DFT results

aluminum orthoarsenate [Pbcn, orthorhombic] was studied in DFT-r2SCAN, where its bulk modulus B equals 251 GPa. As measured, AlAsO4 (trigonal, P3121) has a bulk modulus of 36 GPa.